Computed values

We ran HSE on orthorhombic PdRh₅Mn₆ (No. 65) (remark: doubtful: it includes the strain energy of another functional's geometry) and found that its ΔEf is -0.52 eV atom⁻¹. We ran r²SCAN on orthorhombic MnMoV₂ (No. 51) and found that its density of electronic states g(E) within roughly 0.4 eV on either side of the Fermi level is 0.580 states/eV per atom, its G_VRH is 102.3 GPa, its VRH Young's modulus is 269.2 GPa, its polycrystalline Poisson's ratio ν (Hill average) is 0.316, its longitudinal sound velocity vl (polycrystalline) is 6.865 km s⁻¹ and its polycrystalline shear wave velocity is 3.562 km s⁻¹. When the (001) surface of monoclinic Mg₅Ga₂ (pentamagnesium digallide) (No. 15) (11.3 Å film) is calculated with GGA-PBEsol, the γ_surf is 0.83 J m-2. We ran N12 on the neutral point defect Oᵢ in hexagonal CuAu₅ (No. 189) (36-atom cell, Cu-rich) (remark: doubtful: it includes the strain energy of another functional's geometry) and found that its E_form is 1.01 eV.